Computed values

[EAM (force field)] Co2Ni3Pt4 [C2/m, monoclinic]: bulk modulus B_0 = 213 GPa